AM05 run on NiAgCu3Al2 (Cm) (remark: doubtful: it includes the strain energy of another functional's geometry) finished: energy of mixing from Ag2Cu3Al2 and Ni2Cu3Al2 in the C2/m structure = 16.44 meV/atom